r2SCAN+rVV10 run on polar o-phase (Pca21) HfO₂ (011) film with 8 layers of metal ions and vacuum on both sides, polar axis ∥ c, double-sided HCl adsorption at 1 per 37 Å² per face (remark: not checked against measurements; it may have no barrier to the lower form; only metastable) finished: interplanar spacing of cation planes 7 and 8, indexed from the surface the polarization points toward = 1.581 Å
r2SCAN+rVV10 run on free-standing Hf₀.₅Zr₀.₅O₂ slab (parent phase: monoclinic P21/c, orientation: (001), cation layers: 8), alternating Hf and Zr planes, 2 H₂O adsorbed per 27 Å² cell on each surface (remark: not checked against measurements; sensitive to the arrangement of H) finished: distance between cation planes 7 and 8, counting from the side with the higher vacuum potential = 2.626 Å
r2SCAN+rVV10 run on polar o-phase (Pca21) ZrO₂ (011) film with 8 layers of metal ions and vacuum on both sides, c as the polar axis, biaxial strain of +3%, OH⁻/H⁺ adsorbed on the positive/negative polar surfaces, 1 each per 40 Å² (remark: not checked against measurements) finished: interplanar spacing of cation planes 7 and 8, indexed from the surface the polarization points toward = 1.512 Å